According to DFT-HSE06, the (100) surface of LaNiRuGe2 (space group I-4m2) (12.2 Å film) has a DOS near EF (about ±0.2 eV) of 0.283 states/eV per atom.

According to DFT-HSE06, a (100) thin film of Ag2Pd5Sc (~8 Å thick ({110} of the parent tetragonal lattice)) has a DOS near EF (about ±0.2 eV) of 0.299 states/eV per atom.

At the HISS level, AuIn2NiPd(11-20) surface (space group P3m1, No. 156) (film 6.5 angstroms in thickness) shows a DOS near EF (about ±0.2 eV) of 0.366 states/eV per atom.

At the N12 level, AgInPd2Sc4(10-10) surface (space group R-3m, No. 166) (film 6.8 angstroms in thickness) shows a DOS near EF (about ±0.2 eV) of 0.822 states/eV per atom.

According to DFT-PBEsol, MgPd8(100) surface (space group I4/mmm, No. 139) (film 8.2 angstroms in thickness) has a DOS near EF (about ±0.2 eV) of 1.499 states/eV per atom.

At the DFT-r2SCAN level, PdSnSe2 (space group R-3m) shows a DOS near EF (about ±0.2 eV) of 0.584 states/eV per atom and an avg. Fermi velocity vF of 6.841 10⁵ m/s.

At the rVV10 level, the (101) surface of V2Ir3Zn (space group P4/mmm) (10.7 Å film) shows a DOS near EF (about ±0.2 eV) of 0.850 states/eV per atom.

According to DFT (LDA), fluorite-type PtSn2(311) surface (space group Fm-3m, No. 225) (film 3.9 angstroms in thickness) has a DOS near EF (about ±0.2 eV) of 0.662 states/eV per atom.

According to DFT-HSE06, HfZn4Zr (space group Immm, No. 71) has a DOS near EF (about ±0.2 eV) of 0.480 states/eV per atom.

At the OFR2 level, V7Cr (space group I4/mmm) shows a DOS near EF (about ±0.2 eV) of 1.627 states/eV per atom.

At the DFT-PBEsol level, BaRh2Zn2(100) surface (space group I4/mmm, No. 139) (film 4.5 angstroms in thickness) (remark: doubtful) shows a DOS near EF (about ±0.2 eV) of 0.863 states/eV per atom.

At the r²SCAN+rVV10 level, BaPRu(100) surface (space group P4/nmm, No. 129) (film 6.0 angstroms in thickness) shows a DOS near EF (about ±0.2 eV) of 0.749 states/eV per atom.

At the r²SCAN+SOC level, the (0001) surface of ZrTi2Ni9 (space group R-3m) (6.2 Å film) shows a DOS near EF (about ±0.2 eV) of 0.917 states/eV per atom.

According to DFT-PBEsol, a (100) thin film of GePt2SrZn (≈9-Å-thick layer with the outermost Pt substituted by Ir, indices in the ordered crystal's lattice basis) (remark: doubtful) has a DOS near EF (about ±0.2 eV) of 0.411 states/eV per atom.

At the MS-PBEl level, As2CaGe2 (space group R-3m, No. 166) shows a DOS near EF (about ±0.2 eV) of 0.057 states/eV per atom.

According to r²SCAN+rVV10, Fr2WBr6 (space group Fm-3m) has a DOS near EF (about ±0.2 eV) of 1.322 states/eV per atom.

According to HISS, CrW8 (space group I4/mmm, No. 139) has a DOS near EF (about ±0.2 eV) of 0.264 states/eV per atom.

At the DFT-HSE06 level, Ru4Ti3W(11-20) surface (space group R-3m, No. 166) (film 10.8 angstroms in thickness) shows a DOS near EF (about ±0.2 eV) of 0.389 states/eV per atom.

At the DFT-r2SCAN level, a 2D sheet of MoNbS8W2 (space group Pm, No. 6) (1-layer) shows a DOS near EF (about ±0.2 eV) of 0.273 states/eV per atom.

At the N12 level, NbSc2Zn(110) surface (space group P4/mmm, No. 123) (film 6.5 angstroms in thickness) shows a DOS near EF (about ±0.2 eV) of 1.276 states/eV per atom.

According to MGGAC, the (010) surface of V5Si (space group Cmmm) (6.1 Å film) has a DOS near EF (about ±0.2 eV) of 1.427 states/eV per atom.

At the DFT-PBEsol level, vanadium monoxide(100) surface (space group P4/nmm, No. 129) (film 4.2 angstroms in thickness) shows a DOS near EF (about ±0.2 eV) of 0.947 states/eV per atom.

According to DFT-PBEsol, the (100) surface of TaSiP (space group P4/nmm) (5.1 Å film) has a DOS near EF (about ±0.2 eV) of 0.834 states/eV per atom.

According to DFT (LDA), a (100) thin film of Ag2GaY8 (≈8-Å-thick layer with the outermost Ag substituted by Cu, indices in the ordered crystal's lattice basis) has a DOS near EF (about ±0.2 eV) of 1.155 states/eV per atom.

According to HISS, CaGeNi (space group P4/nmm, No. 129) has a DOS near EF (about ±0.2 eV) of 0.497 states/eV per atom.

At the HSE12s level, a (0001) film of Pt2Cu (about 13 Å thick) shows a DOS near EF (about ±0.2 eV) of 0.562 states/eV per atom.

According to DFT-PBEsol, a (100) film of LaTi2Ga4 (about 14 Å thick (on the ordered crystal's own axes)) has a DOS near EF (about ±0.2 eV) of 1.027 states/eV per atom.

At the HSEsol level, AsFe3(111) surface (space group Pm-3m, No. 221) (film 4.1 angstroms in thickness) shows a DOS near EF (about ±0.2 eV) of 0.282 states/eV per atom and a maximum spin magnetic moment on a single atom of 3.161 μ_B.

According to DFT-r2SCAN, the (001) surface of CrNi4 (space group I4/m) (3.4 Å film) has a DOS near EF (about ±0.2 eV) of 1.369 states/eV per atom, a spin polarisation in the vicinity of the Fermi level of -52.72 % and a maximum spin magnetic moment on a single atom of 3.842 μ_B.

At the HSE12s level, a (11-20) thin film of AgInTi (≈9 Å thick, Ag → Au substitution at the outermost Ag sites) shows a DOS near EF (about ±0.2 eV) of 0.757 states/eV per atom.

According to DFT-r2SCAN, the (111) surface of Mg2Rh6C (space group Fm-3m) (18.1 Å film) has a DOS near EF (about ±0.2 eV) of 0.730 states/eV per atom.

At the DFT (LDA) level, a (100) film of Hf2Si (about 10 Å thick) shows a DOS near EF (about ±0.2 eV) of 0.713 states/eV per atom.